First-principles data

1. Nb-Ru compound Nb3Ru in Cmcm: DFT (r2SCAN) permittivity at 633 nm (ε1) -11, permittivity at 633 nm (ε2) 38
2. LaB2C2 in P4/mbm: DFT (r2SCAN) permittivity at 633 nm (ε1) 3.5, permittivity at 633 nm (ε2) 5.9